First-principles data

With PBEsol+DMFT, we obtain for RhIn6 in #123 a long-time d-shell moment in the paramagnet (maximum over sites) of 0.039 μB, a max. d-shell μ_inst of 1.122 μB and a quasiparticle mass enhancement of 1.027.